Calculations on an extra In atom in amorphous CaMgSi2O6 (charge +2, Fermi level at mid-gap, mean over cells' lowest sites) with r2SCAN+rVV10 on r2SCAN geometries (remark: not checked against measurements; a learned potential made the glass) yield an E_sol vs. bulk In of 1.19 eV and a dissolution energy with respect to a free In atom of -1.46 eV. Calculations on the Ir(001)/P4mm-PbZr0.5Ti0.5O3(001)/Ir(001) junction in short circuit (17 cation planes thick, ending in (Zr,Ti)O2, ordered alloy, fcc Ir strained to fit the film, abrupt single-domain model, planes counted from the interface that the polarization points away from) with r2SCAN+rVV10 (remark: not checked against measurements) yield a LDOS at EF (cation plane 13) of 0.00045 per eV per cation, a LDOS at EF (cation plane 14) of 0.0019 per eV per cation, a LDOS at EF (cation plane 15) of 0.031 per eV per cation, a LDOS at EF (cation plane 16) of 0.034 per eV per cation and a LDOS at EF (cation plane 17) of 0.11 per eV per cation. With GGA-PBEsol, we obtain for the band of the rock of CH3 bonded to C (mixed with the C-C stretch of CH2 bonded to C and Si; wag of CH2 bonded to C and Si; one mode per cell) at the reacting site after the step O-H* + Si(nPr)Cl3 → O-Si(nPr)Cl2* + HCl on OH-terminated α-cristobalite SiO2(101) with 4.9 single Si-OH groups per nm² (cell area 1.6 nm²) (remark: not checked against measurements; the product may have lower forms) an out-of-plane IR intensity per cell of 0.0 km/mol. With rev-vdW-DF2, we obtain for gaseous CH3NOSi (SMILES O=C=N[SiH3]) (from the crystal with space group Pnma, 4 formula units per primitive cell) a lowest harmonic vibrational wavenumber of 20 cm⁻¹. With harmonic transition-state theory on RPBE//rev-vdW-DF2, we obtain for the reaction of adsorbed NH with adsorbed O to give adsorbed OH and adsorbed N on the (100) surface of HfN terminated by both Hf and N a log10 of the site-normalized forward rate constant in s⁻¹ at unit coverages, 200 °C of -1.0, a log10 of the site-normalized forward rate constant in s⁻¹ at unit coverages, 300 °C of 1.3, a log10 of the site-normalized forward rate constant in s⁻¹ at unit coverages, 400 °C of 2.8 and a 300 °C reverse rate constant per site at unit coverages, log10(k/s⁻¹) of 10.4. With r²SCAN, we obtain for a B substitutional on Si in sinoite (Si2N2O) (defect charge +1, C1 point symmetry) a B–O bond length at the defect of 1.440 Å and a total magnetic moment (spin contribution) of 2 μ_B. With harmonic transition-state theory on RPBE//rev-vdW-DF2, we obtain for the reaction Rh(CH2CHCHCH2)(Cp)* + H* → Rh(CH2CHCHCH2)* + CpH* on Rh(111) precovered with 12.7 H per nm² (surface cell area 1.57 nm²) (remark: an adsorbate's ring lies on the surface, and has nearly left its metal; an adsorbed state may be short-lived; the barrier may be too low, as DFT didn't follow the whole path; may be too fast, as any rise to the separated fragments isn't counted) a log10 of the site-normalized forward rate constant in s⁻¹ at unit coverages, 200 °C of 6.0, a log10 of the site-normalized forward rate constant in s⁻¹ at unit coverages, 300 °C of 7.3 and a log10 of the site-normalized forward rate constant in s⁻¹ at unit coverages, 400 °C of 8.2. Calculations on adsorbed IrCl(CO)3 on IrAl(110) (mixed Al/Ir termination, H precoverage 7.8 nm⁻²) (surface cell area 1.02 nm²) with r2SCAN+rVV10//rev-vdW-DF2 (remark: the same calculation in rev-vdW-DF2 missed its lab check on clean surfaces; a bond is so stretched that an adsorbate may be little more than its pieces; an adsorbed state may be short-lived) yield an energy of adsorption (negative = exothermic) of -3.71 eV. Calculations on the reaction Zr(CH3)3* + F* + CH4(g) → Zr(CH3)4* + HF(g) at a top Zr atom (originally bonded to 6 F) on amorphous form of ZrF4 (1.39 nm² surface cell) with HSE06-D3(BJ)//r2SCAN+rVV10 (remark: not checked against measurements; one site of one small amorphous model) yield a reaction energy for uptake of the ligand of 3.53 eV. Calculations on rearranged clean β-Si3N4(0001) following N → 3 Br substitution at 2.7 sites/nm² (1.50 nm² surface cell) with HSE06//r2SCAN+rVV10 (remark: a rebuilt layer, which a real surface needn't reach) yield a highest occupied energy level in the top half of the slab with respect to vacuum of -7.02 eV and a vacuum-referenced CBM projected on the upper half of the slab of -2.29 eV. Calculations on non-polar orthorhombic (Pbcn) HfO2 with C on 3.12% of the anion sites and compensating vacancies on 3.12% of the O sites (variable-cell relaxation to zero stress, Hf32C2O60 supercell) with r2SCAN+rVV10 (remark: not checked against measurements) yield a total energy relative to the ferroelectric orthorhombic phase (Pca21) of 105.3 meV per formula unit. Calculations on Si solute in tetragonal intermetallic Ru2Al3 in No. 139 (chemical potentials bounded by the elemental phases or spontaneous vacancy formation, competing compounds not considered) with r²SCAN (remark: this method missed its lab check) yield a Ru-rich equilibrium activation enthalpy of diffusion via V_Al, with its most stable site as the zero of energy of 3.17 eV and an equilibrium activation energy for diffusion by the Al vacancy mechanism, relative to its most stable site (Al-rich limit) of 4.44 eV. Calculations on the aqueous conversion of [Co(C6H8N3O2)(H2O)3]⁺ (octahedral, quartet, ligand bound by 1 amine N, 1 carboxyl O and 1 ring N, protonated at ring N) to [Co(C6H8N3O2)(H2O)2]⁺ (square pyramidal, quartet, ligand bound by 1 amine N, 1 carboxyl O and 1 ring N, protonated at ring N) (balanced by liquid water; ligand, in any protonation state: L-histidinate) with ωB97M-V/SMD//B3LYP-D4 with no outer waters (remark: not checked against measurements) yield a ΔG° at 25 °C of 15.4 kJ/mol. Calculations on atomic hydrogen incorporated interstitially just below the (0001)-oriented Ti surface (1.9 H atoms/nm², lowest-energy site within 2.15 Å below the surface) with rev-vdW-DF2 (remark: magnetic, but relaxed without spin) yield a maximum host-atom displacement Δr_max of 0.08 Å and an energy cost of distorting the host lattice of 0.06 eV. Calculations on the first transition state in the aqueous cleavage of the Zr-O bond of Zr(OSiH3)2(OH)-OSiH3 (a cluster model of a silicate of Zr) by H2O2 (keeping its O-O bond) (3 further explicit waters, etchant at 1 mol/L, a path on which the metal first binds the new group; at this point: Zr-O forms) with B3LYP-D4/C-PCM yield a zirconium–oxygen separation along the bond to the leaving group of 1.965 Å, an imaginary frequency magnitude of 98 cm⁻¹, a length of the forming Zr–O bond of 3.099 Å and an entering group–reaction centre–leaving group angle of 174 °. Calculations on CH2OH* → CHOH* + H* on the Al-terminated D0₂₃ ZrAl3(110) surface with r2SCAN+rVV10//rev-vdW-DF2 (remark: the same calculation in rev-vdW-DF2 missed its lab check) yield a barrier height from the adsorbed reactant to the transition state of 1.53 eV. With harmonic transition-state theory on RPBE//rev-vdW-DF2, we obtain for the loss of one O atom from adsorbed HCOOH to the Ru(10-15) surface, leaving CHOH* and O*, at a CO precoverage of 8.9 per nm² (surface cell area 1.35 nm²) (remark: the layer rearranges into a higher form than its reference, and a lower one may exist; the barrier may be too high, as the path starts above the reactants' lowest state; the search may have missed a lower arrangement of the layer; the reactant is unbound in this method, so this means little) a log₁₀ of the forward rate constant kf (s⁻¹) at 200 °C of -5.9, a log₁₀ of the forward rate constant kf (s⁻¹) at 300 °C of -2.7 and a log₁₀ of the forward rate constant kf (s⁻¹) at 400 °C of -0.5. With LAK on r2SCAN geometries, we obtain for the metal atom (of those within 4 Å) whose 1s level changes most at an O vacancy (charge +2) in amorphous In-Ga oxide (In:Ga = 1:5) (remark: such values missed their lab check; a learned potential made the glass; some sites include a lasting rearrangement of the glass) a ⁷¹Ga nuclear quadrupole coupling constant C_Q (mean absolute value, 32 sites with Ga in that position) of 24.8 MHz, a minimum magnitude of C_Q(⁷¹Ga) over 32 such Ga sites of 10.6 MHz, a greatest absolute value of e²qQ/h (C_Q) for ⁷¹Ga among 32 such sites occupied by gallium of 47.4 MHz, a site-to-site variation (1σ) in the magnitude of the ⁷¹Ga nuclear quadrupole coupling constant C_Q among 32 gallium sites of 8.1 MHz, a mean absolute ⁷¹Ga quadrupolar coupling constant C_Q for the 28 GaO_4 sites of 25.4 MHz and a mean absolute ⁷¹Ga quadrupolar coupling constant C_Q for the 4 GaO_5 sites of 20.9 MHz. With r²SCAN, we obtain for an O atom (bonded to 1 In and 2 Ga; 3.56 Å from the defect) at an O vacancy (charge 0; the missing O was bonded to 1 In and 2 Ga; nearest metals Ga at 1.5 Å, In at 1.6 Å, Ga at 2.6 Å, Ga at 3.3 Å and In at 3.4 Å) in amorphous ternary oxide containing indium and gallium in a mole ratio of 1 to 1 (remark: not checked against measurements; a learned potential made the glass; with the core hole its sign may differ) an initial-state chemical shift of the O 1s binding energy from its mean in the defect-free film of 0.20 eV and a ΔEB(O 1s, initial state) with respect to the same site in the defect-free cell of 0.04 eV. Calculations on a Zn atom (bonded to 5 O; to 4 O without the defect; 2.83 Å from the defect) at an O vacancy (charge +2; the missing O was bonded to 1 Ga and 2 Zn; nearest metals Zn at 1.9 Å, Ga at 2.4 Å, Zn at 2.4 Å, Ga at 2.7 Å and Zn at 2.8 Å) in amorphous ternary oxide containing gallium and zinc in a mole ratio of 1 to 1 with HSE06 on r2SCAN geometries (remark: such values missed their lab check; a learned potential made the glass; the sign means little, as η is near 1) yield a C_Q (e²qQ/h) of ⁶⁷Zn of -12.6 MHz. Calculations on the reaction Ti(N(CH3)2)3(Cp)* + H* → Ti(N(CH3)2)2(Cp)* + HN(CH3)2* on N/Ti-terminated TiN(100) with optB88-vdW//rev-vdW-DF2 (remark: this method puts whole depositions too far uphill) yield an energy change of the surface reaction, each species adsorbed on its own of -1.92 eV. Calculations on La-doped polar orthorhombic ZrO2 (Pca2₁) with La on 12.5% of cation sites and charge-compensating vacancies on 3.12% of O sites (film constrained in plane to the (001) net of the polar phase, biaxially strained by +2%, own lowest-energy orientation, alloy modeled by one Zr28La4O62 SQS) with r2SCAN+rVV10 (remark: the best-oriented polar phase is strongly distorted) yield an effective coordination number of La of 7.3, an average length of bonds to La of 2.447 Å, an effective coordination number of Zr of 6.3, an average length of bonds to Zr of 2.146 Å, an effective coordination number of O of 3.2 and an average length of bonds to O of 2.162 Å. With r²SCAN, we obtain for an O atom (bonded to 3 Al at 1.76 to 1.83 Å; 2.5 Å from the defect's centre; 3.3 Å into the amorphous Al2O3 from the electrode's outer plane) at an O vacancy (3.7 Å into the amorphous Al2O3 from the electrode's outer plane) in a stack of a-Al2O3 between two Mo(110) contacts (6.2 extra O/nm²) (remark: one small model of the interface; the stack has a lower, rebuilt form) a Bader atomic charge QB(O) in the electronic ground state of -1.77 e and a number of electrons gained by the core-ionized atom in bands within ~1 eV of EF of 0.00. Calculations on gaseous Ge(iPr)Cl3 (name: trichloro(isopropyl)germane) with binary-encounter-Bethe (BEB) theory on Hartree-Fock orbitals with an ωB97M-V threshold (remark: this method missed its lab check) yield a peak total electron-impact ionisation cross-section of 19.3 Å². With r²SCAN, we obtain for an extra C atom in amorphous Ta4N (in one cell, at the highest saddle of the easiest endless path, with nearby atoms Ta 2.03, Ta 2.04, Ta 2.25, Ta 2.26, Ta 2.28 Å away) (remark: a learned potential made the glass; no mode is imaginary here, as the unstable one also moves the host) a vibrational frequency ν_min of C (lowest of 3 modes, fixed host) of 209 cm⁻¹, a C local vibrational mode (LVM) frequency (middle of three, fixed host) of 477 cm⁻¹ and a highest of the three C vibrational frequencies with host atoms fixed of 748 cm⁻¹. Calculations on As on Ga's site in zinc-blende GaP in F-43m (charge +2, atom: As with 4 P at 2.35 Å, part of the defect) with r²SCAN (remark: metastable, as the same atoms form a lower defect) yield a ground-state partial charge on arsenic from Bader analysis of 0.25 e. Calculations on Si0.5Ge0.5(100)-p(2×2) buckled dimers + 6.5 O/nm² (adsorbed on the bare surface) (1.23 nm² surface cell) with r2SCAN+rVV10 (remark: a rebuilt layer, which a real surface needn't reach; one random arrangement of the alloy; this method missed its lab check on level shifts) yield a vacuum level shift relative to the unmodified surface, referenced to the electrostatic potential deep in the slab of -0.44 eV. With HSE06 on r2SCAN geometries, we obtain for an O atom (bonded to 2 In and 2 Zn; to 2 In and 3 Zn without the defect; 2.95 Å from the defect) at interstitial H (charge +1; as a hydroxyl; nearest metals Zn at 2.2 Å, In at 2.5 Å, In at 2.7 Å, Zn at 2.8 Å and Zn at 2.9 Å) in amorphous ternary oxide containing indium and zinc in a mole ratio of 1 to 2 (remark: such values missed their lab check; a learned potential made the glass) a ¹⁷O C_Q of 3.31 MHz. Calculations on Br bound to the Al vacancy in cubic intermetallic CoAl in No. 221 (Br adjacent to 8 Co and 6 Al, including the cost of creating the Al vacancy, relative to gas-phase Br2 and pure aluminum) with RPBE on rescaled r2SCAN geometries (remark: not checked against measurements; run without spin, though r2SCAN would give the crystal moments) yield an energy of solution ΔE_sol (ZPE not included) of 5.52 eV and a ΔE_sol (with r2SCAN ZPE correction) of 5.53 eV. Calculations on Ni(CH2CHCH2)2* dissociation into Ni(CH2CHCH2)(CH2CCH2)* and H* on Si-terminated NiSi2(111) with 7.8 preadsorbed Cl atoms per nm² (surface cell area 1.15 nm²) with rev-vdW-DF2 (remark: this method missed its lab check on clean surfaces' barriers; the surface itself rearranges; the layer rearranges into a higher form than its reference, and a lower one may exist) yield a transition-state energy referenced to the vapor-phase reactant of 1.90 eV. Calculations on HiPr-amd adsorbed on Al/Cu-terminated θ-CuAl2(101) (HiPr-amd: N,N'-diisopropylacetamidine) with r2SCAN+rVV10//rev-vdW-DF2 (remark: the same calculation in rev-vdW-DF2 missed its lab check on binding energies) yield a G_ads (harmonic), 10 Pa, 200 °C of -0.21 eV, a G_ads (harmonic), 10 Pa, 300 °C of 0.09 eV and a G_ads (harmonic), 10 Pa, 400 °C of 0.39 eV. With r²SCAN, we obtain for Mo(110)/bcc-Ta(110) (coincidence interface, interfacial solute: Sn) (1 solute per 0.63 nm², 9:8 surface unit cell match, twist angle 19.5°, Ta strain 1.1% and 1.1%) (remark: not checked against measurements; an idealized interface, with no sites tried inside the Ta; an atom of the conductor has entered the other material) a surface segregation energy of the solute at the Ta fracture surface relative to a substitutional site in bulk Mo (negative = favorable) of -2.60 eV.